| Compound | Space group | Method | Formation energy [eV/atom] |
|---|---|---|---|
| PbGe3 | Cmcm | r2SCAN meta-GGA | 0.15 |
| hafnium tin carbide | R3m | r2SCAN meta-GGA | -0.84 |
| In2GaBAs4 | Pmm2 | DFT (PBEsol) | -0.02 |
| MgRuIrGa | F-43m | r²SCAN+SOC | -0.29 |
| YHfZr2N | P4/mmm | PET-MAD-S 1.6 (machine-learned potential) | -0.65 |
| BaAu2Ga2 | I4/mmm | DFT (PBEsol) | -0.58 |
| PtPdSi | F-43m | DFT (PBEsol) | -0.72 |
| SrCo2In2 | I4/mmm | HSE06 hybrid DFT | 0.33 |